First-principles data

| formula | method | remark | defect segregation energy with respect to bulk CoSi2 (negative = bound) [eV] |
|---|---|---|---|
| diffusion of the Co vacancy along the Σ9 (221)[1-10] symmetric tilt grain boundary in fluorite CoSi2 | DFT (PBEsol) | not checked against measurements | -0.80 |